Formula & Space group & Theory & Result \\
\hline
Er₅Bi₃ & Pnma, No. 62 & r²SCAN+rVV10 & nearest neighbours (Er–Bi) 3.02 Å \\
Rh2PtSb & P4/mmm & r2SCAN & electrons per atom (filled shells, Sb 5p) 3.0; band centre from the Fermi level (filled shells, Sb 5p) -5.60 eV \\